Simulation summary

r2SCAN meta-GGA gives orthorhombic Co2MgGd2 (space group Cmmm) an E_f of -0.09 eV/atom.